Computed values

[PBEsol] PbSnMgSe3 (lead tin magnesium selenide) [Imm2]: mean atomic volume = 25.3 A^3/atom
[WC] ordered NiGe0.5Si0.5 [P21/m]: average DOS within approximately ±0.2 eV of the Fermi level = 0.269 states/eV per atom
[r2SCAN] TaBi2PO10 [Fmmm], pressurized to 8 GPa: a = 6.876 angstrom, b-axis lattice constant = 7.618 angstrom, lattice parameter c = 12.57 angstrom, density = 7.968 g cm⁻³, mean distance to the closest neighbouring atom = 1.832 angstrom, mean distance d_avg of the 6 nearest atoms from the Bi site = 2.014 angstrom
[PBEsol] Mg2GdAu [I4/mmm]: average DOS within approximately ±0.4 eV of the Fermi level = 1.274 states/eV per atom, maximum site-projected spin moment = 6.888 μB, Hill shear modulus = 28.41 GPa, Young's modulus E in the Hill approximation = 74.45 GPa, highest phonon frequency at q = 0 for the cell used in the calculation = 265.5 cm⁻¹, Poisson's ratio from the Hill-averaged bulk and shear moduli = 0.310
[PBEsol] intermetallic Mn4Co3Ni [P4/mmm]: net spin moment = 2.07 μ_B/atom
[PBEsol] HgCu3S3Te [P3m1]: elastic stiffness constant C33 = 143.5 GPa, elastic stiffness constant C44 = 14.63 GPa, Poisson's ratio from the Hill-averaged bulk and shear moduli = 0.408, vL (polycrystal) = 3.940 km s⁻¹, polycrystalline transverse sound velocity = 1.556 km s⁻¹, θD from the mean sound velocity = 192.4 K
[r2SCAN] intermetallic MgZrPt4Ga2 [Amm2], +3% biaxial strain parallel to (001): longest Zr bond length in the first coordination shell = 2.944 angstrom, out-of-plane strain normal to (001) = -3.663 %
[SOGGA] In4GaAsSb4 [Imm2]: formation energy = -0.04 eV atom⁻¹
[r2SCAN+D3(BJ)] Pt3PdS8 (platinum palladium sulfide) [R-3m]: average electron effective mass = 0.37 m₀
[LDA (VWN)] intermetallic TiTaFeCo [F-43m], -2% biaxial strain parallel to (001): net spin moment = 0.18 μ_B/atom
[rev-vdW-DF2] GeSb2Te4 (GST124) [R3m], +1.2% [11-20] uniaxial strain: energy relative to the unstrained structure = 0.733 meV/atom, uniaxial stress (tension positive) = 0.626 GPa
[PBEsol] BaMgAu2Zn [F222], F222 order: mean atomic volume = 23.1 A^3/atom
[r2SCAN] Ag2Zn3Tl3 [R32]: density = 10.21 g cm⁻³, mean distance to the closest neighbouring atom = 2.780 angstrom, a = 7.832 angstrom, lattice parameter c = 9.417 angstrom, mean distance d_avg of the 14 nearest atoms from the Tl site = 3.236 angstrom
[optB86b-vdW] CdI2-type nickel dioxide, +1.5% [0001] uniaxial strain (remark: doubtful: it relaxed to a cell whose proportions differ from the given one's by over 8%): calculated band-gap energy = 0.78 eV
[r2SCAN] Sc3IrO6 (scandium iridium oxide) [R-3] (remark: doubtful): reciprocal of the direction-averaged inverse hole effective mass = 2.349 m₀
[DD-RSH-CAM] ordered Ge0.5Si2.5N4 [I-4]: calculated smallest valence-to-conduction band gap at the same k-point = 6.306 eV